DFT results

## baddeleyite (ZrO2), defect pair of silicon incorporated on the zirconium sublattice and silicon incorporated on the zirconium sublattice, charge -1, spin 1/2, about C1 symmetry, nucleus: Zr with 7 O at 2.03 to 2.31 Å, 5.79 Å from the atom with the most spin
DD-PBE0 on HSE06 geometries results
remark: not checked against measurements; this charge is never the stable one
C_Q(⁹¹Zr): -26.8 MHz